First-principles data

1. orthorhombic CdMnNb2O7 (#46): PBE+U cell length a 7.412 Å, cell length b 10.47 Å, unit-cell parameter c 7.539 Å
2. orthorhombic In4PSb3 (#25), +2.4% uniaxial deformation along [001]: PBEsol cell length a 4.465 Å, cell length b 8.952 Å, unit-cell parameter c 6.480 Å, crystallographic density Dx 5.485 g cm⁻³, mean NN distance 2.697 Å, shortest Sb–X distance (X in the first shell) 2.798 Å
3. GeSe (germanium selenide), two-dimensional crystal: PBEsol cell length a 3.939 Å, cell length b 4.057 Å, mean NN distance 2.508 Å, z_max − z_min of the atomic positions 2.650 Å, shortest Se–X distance (X in the first shell) 2.508 Å, longest Se bond length in the first coordination shell 2.667 Å
4. rhombohedral TaNb3N4 (#166): r2SCAN cell length a 3.121 Å, unit-cell parameter c 30.48 Å, crystallographic density Dx 9.990 g cm⁻³, mean NN distance 2.193 Å
5. HfGe4SiN8 (C2/m), -1.5% uniaxial strain along [001]: PBEsol cell length a 10.23 Å, cell length b 5.876 Å, unit-cell parameter c 5.821 Å, crystallographic density Dx 7.038 g cm⁻³, mean NN distance 1.923 Å, shortest N–X distance (X in the first shell) 1.857 Å
6. monoclinic Ag2In2SSe3 (#5): LDA cell length a 13.01 Å, cell length b 5.950 Å, unit-cell parameter c 5.903 Å, crystallographic density Dx 5.804 g cm⁻³, mean NN distance 2.504 Å, lattice parameter β (conventional cell) 116.5 degrees
7. tetragonal Sn2ZrTiO6 (#99), at a pressure of 2 GPa: PBE cell length a 5.574 Å, unit-cell parameter c 4.453 Å, crystallographic density Dx 5.670 g cm⁻³, mean NN distance 2.005 Å, shortest O–X distance (X in the first shell) 1.723 Å, longest O bond length in the first coordination shell 2.101 Å
8. HfMnO2S2 (Cmmm), at 16 GPa: PBEsol cell length a 6.394 Å, cell length b 8.209 Å, unit-cell parameter c 2.968 Å, crystallographic density Dx 7.026 g cm⁻³, mean NN distance 2.019 Å, avg. NN distance at the Mn site (4 neighbors) 1.885 Å
9. hexagonal In2GaAlO6 (#187), +3% uniaxial deformation along [0001]: PBE cell length a 3.297 Å, unit-cell parameter c 12.47 Å, crystallographic density Dx 5.974 g cm⁻³, mean NN distance 2.001 Å, shortest In–X distance (X in the first shell) 2.211 Å, longest In bond length in the first coordination shell 2.211 Å
10. tetragonal Ho2FeTcO6 (#87): PBE+U cell length a 5.602 Å, unit-cell parameter c 7.707 Å
11. orthorhombic CdZnO2 (#26), +2.25% (010) biaxial strain: PBEsol cell length a 3.456 Å, cell length b 5.816 Å, unit-cell parameter c 5.615 Å, crystallographic density Dx 6.173 g cm⁻³, mean NN distance 2.038 Å, shortest Cd–X distance (X in the first shell) 2.193 Å
12. trigonal In2PAs (#156): PBE cell length a 4.284 Å, unit-cell parameter c 7.041 Å, crystallographic density Dx 4.979 g cm⁻³, mean NN distance 2.608 Å